formula, case, theory, remark, shortest adsorbate-surface Ru-Ru bond length [Å], minimum bond length from adsorbed-species carbon to surface ruthenium [Å], longest C-C bond length in the adsorbate [Å], length of the longest Ru-C bond within the adsorbed species [Å]
Ru(cyclo[CH2CHCHCHCHCH])(PhEt) adsorbed on Ru(10-11), PhEt: ethylbenzene, rev-vdW-DF2, "an adsorbate's ring lies on the surface, and has nearly left its metal", 2.32, 2.13, 1.53, 2.18